DFT results

ωB97M-V//ωB97X-D3(BJ) predicts that gaseous Pt(CO)2(PMe3) (name: dicarbonyl(trimethylphosphine)platinum) has a C(2p) character of the attached electron's orbital at the anion's equilibrium geometry of 53 %, an O(2p) character of the attached electron's orbital at the anion's equilibrium geometry of 18 %, a P(3p) character of the attached electron's orbital at the anion's equilibrium geometry of 7 %, an excess-electron MO fraction outside the free atoms' occupied AO shells (optimized anion) of 19 % and a r.m.s. radius of the attached electron's orbital in the geometry-optimised anion of 2.6 Å.